Relaxed structures from a DFT study of SiH2(NEt2)2 adsorbed on bare TiN(111), ending in Ti

They can include metastable forms and reference structures, such as a clean host or a free molecule. Learned potentials proposed many of the starting structures, and made any amorphous part.

A slab (C8H22N59O19SiTi76, net moment 12.7 μB), relaxed in r2SCAN+rVV10 with the first 76 atoms held:
185
Lattice="13.0203 0 0 -6.5102 11.2759 0 0 0 32" pbc="T T F"
O 1.713 0.198 5
O 6.853 0.791 5
O 11.992 1.385 5
O 4.112 1.978 5
O 9.251 2.572 5
O 1.371 3.165 5
O 6.51 3.759 5
O -1.371 4.352 5
O 3.769 4.946 5
O 8.909 5.539 5
O 1.028 6.133 5
O 6.168 6.726 5
O -1.713 7.319 5
O 3.426 7.913 5
O -4.454 8.506 5
O 0.685 9.1 5
O 5.825 9.693 5
O -2.056 10.287 5
O 3.084 10.88 5
Ti 3.426 0.396 5.95
Ti 8.566 0.989 5.95
Ti 0.685 1.583 5.95
Ti 5.825 2.176 5.95
Ti 10.964 2.769 5.95
Ti 3.084 3.363 5.95
Ti 8.223 3.957 5.95
Ti 0.343 4.55 5.95
Ti 5.482 5.143 5.95
Ti -2.398 5.737 5.95
Ti 2.741 6.33 5.95
Ti 7.881 6.924 5.95
Ti 0 7.517 5.95
Ti 5.14 8.111 5.95
Ti -2.741 8.704 5.95
Ti 2.398 9.298 5.95
Ti -5.482 9.891 5.95
Ti -0.343 10.485 5.95
Ti 4.797 11.078 5.95
N 0 0 7.17
N 5.14 0.594 7.17
N 10.279 1.187 7.17
N 2.398 1.78 7.17
N 7.538 2.374 7.17
N -0.343 2.967 7.17
N 4.797 3.561 7.17
N 9.937 4.154 7.17
N 2.056 4.748 7.17
N 7.195 5.341 7.17
N -0.685 5.935 7.17
N 4.454 6.528 7.17
N -3.426 7.122 7.17
N 1.713 7.715 7.17
N 6.853 8.309 7.17
N -1.028 8.902 7.17
N 4.112 9.495 7.17
N -3.769 10.089 7.17
N 1.371 10.682 7.17
Ti 1.713 0.198 8.389
Ti 6.853 0.791 8.389
Ti 11.992 1.385 8.389
Ti 4.112 1.978 8.389
Ti 9.251 2.572 8.389
Ti 1.371 3.165 8.389
Ti 6.51 3.759 8.389
Ti -1.371 4.352 8.389
Ti 3.769 4.946 8.389
Ti 8.909 5.539 8.389
Ti 1.028 6.133 8.389
Ti 6.168 6.726 8.389
Ti -1.713 7.319 8.389
Ti 3.426 7.913 8.389
Ti -4.454 8.506 8.389
Ti 0.685 9.1 8.389
Ti 5.825 9.693 8.389
Ti -2.056 10.287 8.389
Ti 3.084 10.88 8.389
N 3.426 0.393 9.63
N 8.565 0.99 9.626
N 0.686 1.585 9.624
N 5.824 2.175 9.627
N 10.965 2.77 9.625
N 3.084 3.365 9.626
N 8.221 3.959 9.628
N 0.344 4.553 9.626
N 5.484 5.147 9.63
N -2.4 5.741 9.628
N 2.743 6.332 9.627
N 7.884 6.923 9.627
N -0.002 7.52 9.626
N 5.14 8.11 9.625
N -2.745 8.704 9.633
N 2.396 9.299 9.624
N -5.478 9.89 9.626
N -0.346 10.485 9.629
N 4.798 11.078 9.623
Ti 0.005 0.011 10.858
Ti 5.138 0.595 10.868
Ti 10.28 1.188 10.864
Ti 2.397 1.782 10.864
Ti 7.535 2.376 10.863
Ti -0.342 2.97 10.865
Ti 4.798 3.564 10.865
Ti 9.937 4.154 10.858
Ti 2.059 4.753 10.867
Ti 7.196 5.351 10.877
Ti -0.685 5.935 10.86
Ti 4.455 6.535 10.872
Ti -3.432 7.129 10.884
Ti 1.712 7.718 10.862
Ti 6.86 8.297 10.855
Ti -1.035 8.905 10.873
Ti 4.101 9.495 10.861
Ti -3.771 10.088 10.88
Ti 1.368 10.686 10.866
N 5.82 9.697 12.035
N 1.718 0.209 12.082
N 6.852 0.792 12.083
N 11.989 1.384 12.082
N 4.109 1.977 12.08
N 9.252 2.57 12.072
N 1.371 3.166 12.085
N 6.51 3.762 12.082
N -1.369 4.348 12.071
N 3.769 4.949 12.083
N 8.906 5.544 12.091
N 1.032 6.133 12.079
N 6.176 6.731 12.11
N -1.714 7.322 12.084
N 3.411 7.913 12.079
N -4.455 8.504 12.114
N 0.685 9.103 12.08
N -2.061 10.285 12.092
N 3.084 10.883 12.082
Ti 3.424 0.404 13.2
Ti 8.571 0.992 13.207
Ti 0.68 1.583 13.211
Ti 5.822 2.175 13.211
Ti 10.959 2.772 13.202
Ti 3.089 3.36 13.21
Ti 8.235 3.942 13.195
Ti 0.34 4.554 13.209
Ti 5.475 5.125 13.206
Ti -2.381 5.717 13.187
Ti 2.739 6.337 13.207
Ti 0.007 7.514 13.202
Ti 5.151 8.142 13.2
Ti 2.396 9.3 13.207
Ti -5.524 9.883 13.198
Ti -0.34 10.486 13.21
Ti 4.799 11.072 13.207
Ti 7.886 6.935 13.29
Ti -2.722 8.697 13.258
H 5.202 7.714 14.992
H -5.178 9.688 14.98
H -2.505 7.649 15.147
Si 6.562 8.662 15.237
H 6.071 5.791 15.368
N 7.649 7.177 15.548
H -3.361 9.219 15.555
H 7.604 5.111 15.939
C -3.062 8.23 15.924
C 6.928 5.97 16.041
H -0.054 0.755 16.146
C -4.212 7.396 16.459
H 4.16 8.592 16.645
H 9.208 6.407 16.717
H -2.32 8.397 16.708
N 6.085 9.366 16.751
H 4.193 10.332 16.782
H -5.061 10.23 17.024
C 4.678 9.414 17.147
C 0.006 0.522 17.215
H 8.448 7.848 17.39
C 6.944 10.348 17.412
C 6.359 6.027 17.451
H 5.64 6.838 17.552
H 12.048 0.726 17.653
H 0.729 1.2 17.672
H 5.852 5.082 17.657
H 7.139 6.16 18.202
H 7.003 10.124 18.485
C 4.46 9.302 18.651
H 3.392 9.23 18.861
H 4.95 8.415 19.059
H 4.842 10.173 19.186

A slab (C8H22N59O19SiTi76, net moment 13 μB), relaxed in r2SCAN+rVV10 with the first 76 atoms held:
185
Lattice="13.0203 0 0 -6.5102 11.2759 0 0 0 32" pbc="T T F"
O 1.713 0.198 5
O 6.853 0.791 5
O 11.992 1.385 5
O 4.112 1.978 5
O 9.251 2.572 5
O 1.371 3.165 5
O 6.51 3.759 5
O -1.371 4.352 5
O 3.769 4.946 5
O 8.909 5.539 5
O 1.028 6.133 5
O 6.168 6.726 5
O -1.713 7.319 5
O 3.426 7.913 5
O -4.454 8.506 5
O 0.685 9.1 5
O 5.825 9.693 5
O -2.056 10.287 5
O 3.084 10.88 5
Ti 3.426 0.396 5.95
Ti 8.566 0.989 5.95
Ti 0.685 1.583 5.95
Ti 5.825 2.176 5.95
Ti 10.964 2.769 5.95
Ti 3.084 3.363 5.95
Ti 8.223 3.957 5.95
Ti 0.343 4.55 5.95
Ti 5.482 5.143 5.95
Ti -2.398 5.737 5.95
Ti 2.741 6.33 5.95
Ti 7.881 6.924 5.95
Ti 0 7.517 5.95
Ti 5.14 8.111 5.95
Ti -2.741 8.704 5.95
Ti 2.398 9.298 5.95
Ti -5.482 9.891 5.95
Ti -0.343 10.485 5.95
Ti 4.797 11.078 5.95
N 0 0 7.17
N 5.14 0.594 7.17
N 10.279 1.187 7.17
N 2.398 1.78 7.17
N 7.538 2.374 7.17
N -0.343 2.967 7.17
N 4.797 3.561 7.17
N 9.937 4.154 7.17
N 2.056 4.748 7.17
N 7.195 5.341 7.17
N -0.685 5.935 7.17
N 4.454 6.528 7.17
N -3.426 7.122 7.17
N 1.713 7.715 7.17
N 6.853 8.309 7.17
N -1.028 8.902 7.17
N 4.112 9.495 7.17
N -3.769 10.089 7.17
N 1.371 10.682 7.17
Ti 1.713 0.198 8.389
Ti 6.853 0.791 8.389
Ti 11.992 1.385 8.389
Ti 4.112 1.978 8.389
Ti 9.251 2.572 8.389
Ti 1.371 3.165 8.389
Ti 6.51 3.759 8.389
Ti -1.371 4.352 8.389
Ti 3.769 4.946 8.389
Ti 8.909 5.539 8.389
Ti 1.028 6.133 8.389
Ti 6.168 6.726 8.389
Ti -1.713 7.319 8.389
Ti 3.426 7.913 8.389
Ti -4.454 8.506 8.389
Ti 0.685 9.1 8.389
Ti 5.825 9.693 8.389
Ti -2.056 10.287 8.389
Ti 3.084 10.88 8.389
N 3.428 0.397 9.627
N 8.567 0.992 9.631
N 0.685 1.582 9.625
N 5.826 2.177 9.629
N 10.963 2.769 9.627
N 3.084 3.365 9.626
N 8.223 3.955 9.626
N 0.341 4.549 9.624
N 5.481 5.144 9.626
N -2.4 5.736 9.624
N 2.74 6.331 9.629
N 7.881 6.926 9.626
N 0.001 7.52 9.624
N 5.14 8.111 9.627
N -2.742 8.705 9.628
N 2.398 9.299 9.626
N -5.483 9.892 9.627
N -0.343 10.486 9.627
N 4.795 11.082 9.629
Ti 0 0 10.866
Ti 5.141 0.597 10.866
Ti 10.279 1.198 10.883
Ti 2.397 1.783 10.864
Ti 7.538 2.374 10.871
Ti -0.341 2.961 10.864
Ti 4.795 3.562 10.866
Ti 9.93 4.152 10.866
Ti 2.052 4.747 10.871
Ti 7.194 5.345 10.863
Ti -0.682 5.949 10.856
Ti 4.451 6.53 10.865
Ti -3.427 7.12 10.871
Ti 1.712 7.716 10.868
Ti 6.853 8.312 10.867
Ti -1.029 8.905 10.867
Ti 4.111 9.497 10.862
Ti -3.769 10.089 10.867
Ti 1.37 10.685 10.87
N -1.378 4.344 12.022
N 1.71 0.201 12.079
N 6.852 0.794 12.086
N 11.987 1.393 12.099
N 4.11 1.981 12.082
N 9.261 2.574 12.106
N 1.372 3.158 12.084
N 6.511 3.762 12.078
N 3.767 4.946 12.085
N 8.901 5.538 12.079
N 1.025 6.137 12.088
N 6.167 6.728 12.084
N -1.713 7.323 12.088
N 3.425 7.913 12.082
N -4.455 8.506 12.084
N 0.684 9.099 12.083
N 5.827 9.692 12.076
N -2.057 10.29 12.083
N 3.083 10.885 12.082
Ti 3.426 0.397 13.21
Ti 8.556 0.981 13.223
Ti 0.695 1.581 13.203
Ti 5.823 2.183 13.208
Ti 3.087 3.357 13.209
Ti 8.216 3.971 13.194
Ti 0.303 4.551 13.197
Ti 5.485 5.14 13.209
Ti -2.376 5.713 13.209
Ti 2.745 6.337 13.208
Ti 7.877 6.92 13.209
Ti 0 7.522 13.208
Ti 5.139 8.116 13.21
Ti -2.743 8.714 13.212
Ti 2.401 9.301 13.206
Ti -5.482 9.894 13.206
Ti -0.341 10.484 13.21
Ti 4.801 11.058 13.195
Ti 10.983 2.802 13.294
H 0.378 4.172 14.993
H -2.684 5.464 15.02
H 9.363 1.104 15.345
Si -1.18 4.766 15.256
N 11.09 3.09 15.583
H 9.102 3.755 15.651
H -0.028 2.252 15.836
H 11.679 1.106 16.029
H 1.135 6.176 16.003
C 9.744 3.061 16.21
C 9.109 1.682 16.258
C -1.026 2.128 16.273
H 8.025 1.751 16.35
H -2.596 7.671 16.376
N -0.752 5.597 16.708
C 0.609 6.061 16.961
H 9.489 1.065 17.074
H 9.791 3.461 17.23
H 1.545 4.16 17.388
H 0.568 7.066 17.396
C -2.142 7.574 17.366
H -1.272 8.232 17.401
H -2.661 5.503 17.547
C -1.761 6.12 17.625
C -0.93 2.294 17.785
C 1.418 5.136 17.86
H -0.715 3.329 18.049
H 2.41 5.555 18.043
H -2.861 7.925 18.109
H -0.119 1.668 18.16
H 11.176 1.985 18.293
H -1.402 6.004 18.656
H 0.928 4.989 18.826

A slab (C8H22N59O19SiTi76, net moment 11.3 μB), relaxed in r2SCAN+rVV10 with the first 76 atoms held:
185
Lattice="13.0203 0 0 -6.5102 11.2759 0 0 0 32" pbc="T T F"
O 1.713 0.198 5
O 6.853 0.791 5
O 11.992 1.385 5
O 4.112 1.978 5
O 9.251 2.572 5
O 1.371 3.165 5
O 6.51 3.759 5
O -1.371 4.352 5
O 3.769 4.946 5
O 8.909 5.539 5
O 1.028 6.133 5
O 6.168 6.726 5
O -1.713 7.319 5
O 3.426 7.913 5
O -4.454 8.506 5
O 0.685 9.1 5
O 5.825 9.693 5
O -2.056 10.287 5
O 3.084 10.88 5
Ti 3.426 0.396 5.95
Ti 8.566 0.989 5.95
Ti 0.685 1.583 5.95
Ti 5.825 2.176 5.95
Ti 10.964 2.769 5.95
Ti 3.084 3.363 5.95
Ti 8.223 3.957 5.95
Ti 0.343 4.55 5.95
Ti 5.482 5.143 5.95
Ti -2.398 5.737 5.95
Ti 2.741 6.33 5.95
Ti 7.881 6.924 5.95
Ti 0 7.517 5.95
Ti 5.14 8.111 5.95
Ti -2.741 8.704 5.95
Ti 2.398 9.298 5.95
Ti -5.482 9.891 5.95
Ti -0.343 10.485 5.95
Ti 4.797 11.078 5.95
N 0 0 7.17
N 5.14 0.594 7.17
N 10.279 1.187 7.17
N 2.398 1.78 7.17
N 7.538 2.374 7.17
N -0.343 2.967 7.17
N 4.797 3.561 7.17
N 9.937 4.154 7.17
N 2.056 4.748 7.17
N 7.195 5.341 7.17
N -0.685 5.935 7.17
N 4.454 6.528 7.17
N -3.426 7.122 7.17
N 1.713 7.715 7.17
N 6.853 8.309 7.17
N -1.028 8.902 7.17
N 4.112 9.495 7.17
N -3.769 10.089 7.17
N 1.371 10.682 7.17
Ti 1.713 0.198 8.389
Ti 6.853 0.791 8.389
Ti 11.992 1.385 8.389
Ti 4.112 1.978 8.389
Ti 9.251 2.572 8.389
Ti 1.371 3.165 8.389
Ti 6.51 3.759 8.389
Ti -1.371 4.352 8.389
Ti 3.769 4.946 8.389
Ti 8.909 5.539 8.389
Ti 1.028 6.133 8.389
Ti 6.168 6.726 8.389
Ti -1.713 7.319 8.389
Ti 3.426 7.913 8.389
Ti -4.454 8.506 8.389
Ti 0.685 9.1 8.389
Ti 5.825 9.693 8.389
Ti -2.056 10.287 8.389
Ti 3.084 10.88 8.389
N 3.427 0.395 9.628
N 8.566 0.99 9.626
N 0.686 1.587 9.624
N 5.824 2.176 9.628
N 10.964 2.769 9.626
N 3.085 3.366 9.628
N 8.222 3.958 9.628
N 0.342 4.551 9.627
N 5.486 5.146 9.631
N -2.401 5.74 9.627
N 2.741 6.331 9.626
N 7.882 6.921 9.63
N -0.003 7.519 9.624
N 5.143 8.111 9.626
N -2.746 8.704 9.63
N 2.398 9.297 9.628
N -5.48 9.89 9.625
N -0.345 10.485 9.627
N 4.797 11.078 9.625
Ti 0.001 0.008 10.861
Ti 5.137 0.593 10.871
Ti 10.281 1.186 10.865
Ti 2.399 1.783 10.863
Ti 7.536 2.377 10.864
Ti -0.343 2.97 10.867
Ti 4.804 3.566 10.869
Ti 9.935 4.151 10.86
Ti 2.052 4.756 10.868
Ti 7.196 5.343 10.882
Ti -0.686 5.938 10.863
Ti 4.449 6.534 10.854
Ti -3.438 7.125 10.878
Ti 1.707 7.713 10.865
Ti 6.865 8.305 10.863
Ti -1.031 8.903 10.868
Ti 4.11 9.492 10.865
Ti -3.769 10.092 10.872
Ti 1.369 10.685 10.865
N 5.822 9.702 12.048
N 1.72 0.212 12.079
N 6.852 0.793 12.084
N 11.989 1.383 12.085
N 4.108 1.978 12.084
N 9.251 2.57 12.074
N 1.371 3.165 12.084
N 6.515 3.756 12.085
N -1.368 4.349 12.076
N 3.775 4.947 12.083
N 8.907 5.545 12.093
N 1.016 6.134 12.077
N 6.177 6.729 12.092
N -1.715 7.32 12.084
N 3.404 7.912 12.074
N -4.456 8.501 12.105
N 0.684 9.102 12.081
N -2.059 10.286 12.087
N 3.086 10.88 12.084
Ti 3.422 0.397 13.206
Ti 8.569 0.991 13.207
Ti 0.681 1.584 13.209
Ti 5.823 2.181 13.208
Ti 10.957 2.771 13.207
Ti 3.085 3.364 13.208
Ti 8.23 3.946 13.193
Ti 0.349 4.557 13.209
Ti 5.473 5.162 13.225
Ti -2.387 5.716 13.191
Ti 2.758 6.333 13.194
Ti 0.009 7.515 13.206
Ti 5.156 8.11 13.193
Ti -2.721 8.704 13.217
Ti 2.395 9.302 13.206
Ti -5.509 9.894 13.187
Ti -0.341 10.485 13.213
Ti 4.799 11.066 13.21
Ti 7.884 6.938 13.302
H 4.433 6.555 14.172
H -5.219 9.821 15.014
Si 6.775 8.565 15.219
H 6.477 4.827 15.319
H -3.426 8.703 15.271
N 8.052 7.301 15.59
H 5.405 10.851 15.642
H -2.886 7.088 15.844
C -3.65 7.866 15.968
C 6.486 5.401 16.267
H 8.628 5.405 16.252
H 5.623 6.064 16.282
C 7.81 6.112 16.45
N 5.995 9.122 16.671
C 5.503 10.495 16.684
H 3.918 7.283 16.783
H 0.893 0.214 16.917
H 6.363 4.655 17.055
H 4.492 10.528 17.103
C -0.078 0.174 17.416
H -0.497 1.183 17.422
C -3.557 8.496 17.354
H 7.899 6.409 17.499
H -2.589 8.99 17.451
H -4.342 9.242 17.49
H 3.395 8.729 17.632
C 4.074 7.877 17.685
C 5.529 8.326 17.799
H 6.175 7.456 17.914
H -3.634 7.755 18.149
H 6.588 11.137 18.451
H 3.789 7.276 18.551
H 5.659 8.917 18.716

A slab (C8H22N59O19SiTi76, net moment 10.9 μB), relaxed in r2SCAN+rVV10 with the first 76 atoms held:
185
Lattice="13.0203 0 0 -6.5102 11.2759 0 0 0 32" pbc="T T F"
O 1.713 0.198 5
O 6.853 0.791 5
O 11.992 1.385 5
O 4.112 1.978 5
O 9.251 2.572 5
O 1.371 3.165 5
O 6.51 3.759 5
O -1.371 4.352 5
O 3.769 4.946 5
O 8.909 5.539 5
O 1.028 6.133 5
O 6.168 6.726 5
O -1.713 7.319 5
O 3.426 7.913 5
O -4.454 8.506 5
O 0.685 9.1 5
O 5.825 9.693 5
O -2.056 10.287 5
O 3.084 10.88 5
Ti 3.426 0.396 5.95
Ti 8.566 0.989 5.95
Ti 0.685 1.583 5.95
Ti 5.825 2.176 5.95
Ti 10.964 2.769 5.95
Ti 3.084 3.363 5.95
Ti 8.223 3.957 5.95
Ti 0.343 4.55 5.95
Ti 5.482 5.143 5.95
Ti -2.398 5.737 5.95
Ti 2.741 6.33 5.95
Ti 7.881 6.924 5.95
Ti 0 7.517 5.95
Ti 5.14 8.111 5.95
Ti -2.741 8.704 5.95
Ti 2.398 9.298 5.95
Ti -5.482 9.891 5.95
Ti -0.343 10.485 5.95
Ti 4.797 11.078 5.95
N 0 0 7.17
N 5.14 0.594 7.17
N 10.279 1.187 7.17
N 2.398 1.78 7.17
N 7.538 2.374 7.17
N -0.343 2.967 7.17
N 4.797 3.561 7.17
N 9.937 4.154 7.17
N 2.056 4.748 7.17
N 7.195 5.341 7.17
N -0.685 5.935 7.17
N 4.454 6.528 7.17
N -3.426 7.122 7.17
N 1.713 7.715 7.17
N 6.853 8.309 7.17
N -1.028 8.902 7.17
N 4.112 9.495 7.17
N -3.769 10.089 7.17
N 1.371 10.682 7.17
Ti 1.713 0.198 8.389
Ti 6.853 0.791 8.389
Ti 11.992 1.385 8.389
Ti 4.112 1.978 8.389
Ti 9.251 2.572 8.389
Ti 1.371 3.165 8.389
Ti 6.51 3.759 8.389
Ti -1.371 4.352 8.389
Ti 3.769 4.946 8.389
Ti 8.909 5.539 8.389
Ti 1.028 6.133 8.389
Ti 6.168 6.726 8.389
Ti -1.713 7.319 8.389
Ti 3.426 7.913 8.389
Ti -4.454 8.506 8.389
Ti 0.685 9.1 8.389
Ti 5.825 9.693 8.389
Ti -2.056 10.287 8.389
Ti 3.084 10.88 8.389
N 3.427 0.393 9.624
N 8.567 0.99 9.626
N 0.686 1.585 9.628
N 5.825 2.176 9.625
N 10.965 2.772 9.625
N 3.084 3.363 9.625
N 8.22 3.956 9.624
N 0.34 4.554 9.627
N 5.48 5.145 9.626
N -2.4 5.74 9.626
N 2.737 6.334 9.63
N 7.882 6.926 9.63
N 0 7.522 9.63
N 5.141 8.112 9.628
N -2.738 8.701 9.632
N 2.398 9.298 9.628
N -5.479 9.89 9.627
N -0.344 10.482 9.628
N 4.797 11.078 9.625
Ti 2.055 4.74 10.85
Ti 0.002 0 10.863
Ti 5.139 0.597 10.863
Ti 10.28 1.19 10.861
Ti 2.405 1.78 10.863
Ti 7.536 2.375 10.866
Ti -0.339 2.973 10.865
Ti 4.792 3.56 10.866
Ti 9.93 4.155 10.863
Ti 7.194 5.343 10.862
Ti -0.692 5.95 10.866
Ti 4.449 6.534 10.866
Ti -3.424 7.124 10.877
Ti 1.711 7.723 10.879
Ti 6.854 8.311 10.87
Ti -1.026 8.893 10.883
Ti 4.112 9.497 10.865
Ti -3.768 10.088 10.87
Ti 1.372 10.682 10.862
N -1.373 4.345 12.05
N 1.712 0.199 12.081
N 6.855 0.797 12.076
N 11.991 1.389 12.078
N 4.116 1.972 12.074
N 9.254 2.571 12.079
N 1.378 3.152 12.074
N 6.51 3.761 12.084
N 3.764 4.952 12.081
N 8.892 5.539 12.079
N 1.021 6.141 12.082
N 6.169 6.728 12.083
N -1.717 7.318 12.125
N 3.426 7.92 12.081
N -4.454 8.505 12.089
N 0.684 9.106 12.095
N 5.824 9.693 12.086
N -2.054 10.29 12.083
N 3.085 10.88 12.077
Ti 3.426 0.407 13.202
Ti 8.578 0.989 13.205
Ti 0.681 1.58 13.2
Ti 5.815 2.176 13.206
Ti 10.974 2.771 13.203
Ti 3.074 3.378 13.192
Ti 8.227 3.949 13.207
Ti 0.344 4.582 13.206
Ti 5.48 5.147 13.207
Ti -2.391 5.684 13.2
Ti 2.728 6.32 13.212
Ti 7.88 6.92 13.203
Ti 5.131 8.103 13.21
Ti -2.757 8.732 13.234
Ti 2.41 9.292 13.199
Ti -5.483 9.894 13.213
Ti -0.333 10.514 13.194
Ti 4.796 11.083 13.209
Ti -0.014 7.53 13.288
H 2.064 4.726 14.171
H -2.412 5.829 15.088
H -2.714 7.827 15.059
Si -0.803 5.849 15.184
N -0.663 7.667 15.488
H -1.894 9.401 15.488
H 0.751 10.046 15.648
C -1.959 8.325 15.731
H 1.409 3.026 16.198
H 1.307 7.651 16.157
C 0.358 8.084 16.484
H 10.622 4.138 16.554
N -0.494 4.965 16.636
H 1.513 5.504 16.621
C 0.515 9.585 16.621
H -1.142 2.967 16.883
H -0.371 10.078 17.023
C -1.471 3.99 17.114
C -2.568 8.139 17.111
H -3.548 8.618 17.134
C 1.432 3.452 17.205
C 0.851 4.859 17.206
H -2.7 7.077 17.332
H 1.355 9.812 17.28
H 2.473 3.484 17.534
H 0.115 7.642 17.458
H 0.892 2.777 17.871
H -1.952 8.582 17.894
H 0.854 5.258 18.23
C -1.751 4.119 18.606
H -2.101 5.123 18.85
H 10.501 3.403 18.904
H -0.86 3.918 19.203

A slab (C8H22N59O19SiTi76, net moment 8.9 μB), relaxed in r2SCAN+rVV10 with the first 76 atoms held:
185
Lattice="13.0203 0 0 -6.5102 11.2759 0 0 0 32" pbc="T T F"
O 1.713 0.198 5
O 6.853 0.791 5
O 11.992 1.385 5
O 4.112 1.978 5
O 9.251 2.572 5
O 1.371 3.165 5
O 6.51 3.759 5
O -1.371 4.352 5
O 3.769 4.946 5
O 8.909 5.539 5
O 1.028 6.133 5
O 6.168 6.726 5
O -1.713 7.319 5
O 3.426 7.913 5
O -4.454 8.506 5
O 0.685 9.1 5
O 5.825 9.693 5
O -2.056 10.287 5
O 3.084 10.88 5
Ti 3.426 0.396 5.95
Ti 8.566 0.989 5.95
Ti 0.685 1.583 5.95
Ti 5.825 2.176 5.95
Ti 10.964 2.769 5.95
Ti 3.084 3.363 5.95
Ti 8.223 3.957 5.95
Ti 0.343 4.55 5.95
Ti 5.482 5.143 5.95
Ti -2.398 5.737 5.95
Ti 2.741 6.33 5.95
Ti 7.881 6.924 5.95
Ti 0 7.517 5.95
Ti 5.14 8.111 5.95
Ti -2.741 8.704 5.95
Ti 2.398 9.298 5.95
Ti -5.482 9.891 5.95
Ti -0.343 10.485 5.95
Ti 4.797 11.078 5.95
N 0 0 7.17
N 5.14 0.594 7.17
N 10.279 1.187 7.17
N 2.398 1.78 7.17
N 7.538 2.374 7.17
N -0.343 2.967 7.17
N 4.797 3.561 7.17
N 9.937 4.154 7.17
N 2.056 4.748 7.17
N 7.195 5.341 7.17
N -0.685 5.935 7.17
N 4.454 6.528 7.17
N -3.426 7.122 7.17
N 1.713 7.715 7.17
N 6.853 8.309 7.17
N -1.028 8.902 7.17
N 4.112 9.495 7.17
N -3.769 10.089 7.17
N 1.371 10.682 7.17
Ti 1.713 0.198 8.389
Ti 6.853 0.791 8.389
Ti 11.992 1.385 8.389
Ti 4.112 1.978 8.389
Ti 9.251 2.572 8.389
Ti 1.371 3.165 8.389
Ti 6.51 3.759 8.389
Ti -1.371 4.352 8.389
Ti 3.769 4.946 8.389
Ti 8.909 5.539 8.389
Ti 1.028 6.133 8.389
Ti 6.168 6.726 8.389
Ti -1.713 7.319 8.389
Ti 3.426 7.913 8.389
Ti -4.454 8.506 8.389
Ti 0.685 9.1 8.389
Ti 5.825 9.693 8.389
Ti -2.056 10.287 8.389
Ti 3.084 10.88 8.389
N 3.428 0.398 9.623
N 8.568 0.99 9.627
N 0.682 1.587 9.627
N 5.826 2.179 9.626
N 10.962 2.772 9.63
N 3.081 3.368 9.627
N 8.222 3.958 9.628
N 0.339 4.547 9.627
N 5.481 5.147 9.627
N -2.397 5.735 9.627
N 2.739 6.332 9.631
N 7.88 6.925 9.627
N 0.003 7.516 9.626
N 5.138 8.113 9.627
N -2.738 8.703 9.624
N 2.398 9.297 9.626
N -5.483 9.892 9.626
N -0.34 10.481 9.623
N 4.794 11.079 9.627
Ti 2.402 1.785 10.846
Ti -0.002 0.003 10.861
Ti 5.146 0.589 10.862
Ti 10.28 1.192 10.876
Ti 7.532 2.376 10.866
Ti -0.353 2.969 10.879
Ti 4.792 3.56 10.855
Ti 9.939 4.154 10.878
Ti 2.054 4.75 10.862
Ti 7.191 5.345 10.868
Ti -0.688 5.933 10.862
Ti 4.453 6.537 10.875
Ti -3.432 7.123 10.865
Ti 1.711 7.722 10.877
Ti 6.851 8.307 10.869
Ti -1.022 8.899 10.873
Ti 4.11 9.496 10.867
Ti -3.764 10.096 10.859
Ti 1.372 10.687 10.863
N 1.714 0.203 12.07
N 6.859 0.784 12.074
N 11.984 1.384 12.081
N 4.118 1.967 12.07
N 9.254 2.574 12.093
N 1.362 3.163 12.064
N 6.507 3.763 12.084
N -1.378 4.348 12.1
N 3.765 4.957 12.074
N 8.907 5.54 12.076
N 1.02 6.129 12.078
N 6.171 6.734 12.089
N -1.711 7.33 12.078
N 3.423 7.925 12.089
N -4.462 8.505 12.078
N 0.684 9.111 12.073
N 5.822 9.688 12.084
N -2.048 10.283 12.071
N 3.083 10.879 12.087
Ti 3.418 0.409 13.191
Ti 8.556 0.984 13.209
Ti 0.711 1.576 13.184
Ti 5.816 2.185 13.192
Ti 3.069 3.379 13.227
Ti 8.232 3.97 13.201
Ti 0.332 4.552 13.239
Ti 5.467 5.127 13.207
Ti -2.373 5.761 13.197
Ti 2.729 6.321 13.223
Ti 7.891 6.908 13.211
Ti 5.137 8.102 13.215
Ti -2.763 8.725 13.193
Ti 2.384 9.291 13.199
Ti -5.482 9.896 13.206
Ti -0.346 10.493 13.185
Ti 4.808 11.076 13.21
Ti 10.971 2.745 13.261
Ti -0.016 7.493 13.253
H 2.402 1.775 14.179
H 4.811 3.542 14.152
C -0.655 5.99 14.933
H 2.288 6.475 15.072
H 0.23 8.103 15.142
H -1.226 2.311 15.246
Si 2.023 4.88 15.213
H -1.719 5.732 15.199
H 10.624 3.723 15.393
N 0.17 4.846 15.354
C -0.359 7.288 15.683
C -1.61 3.131 15.898
H -1.274 7.78 16.011
H 3.814 2.936 16.056
C -0.446 3.982 16.381
H 5.228 4.999 16.384
H 0.29 7.107 16.543
H 10.917 2.622 16.728
H 0.343 3.331 16.762
N 2.562 4.421 16.782
C 3.725 3.551 16.954
H 5.865 3.584 17.236
C 5.033 4.29 17.195
H -0.775 4.616 17.215
H 1.291 5.778 17.702
H 3.533 2.849 17.774
C 2.218 5.248 17.938
H 5.021 4.851 18.132
H 2.977 6.026 18.104
H 1.288 3.654 19.079
C 2.012 4.458 19.224
H 2.942 4.015 19.581
H 1.641 5.12 20.008
